[optB88-vdW] YAlN2 in Pna21, (010) surface, 7.0 Å film: CBM depth below vacuum = 2.22 eV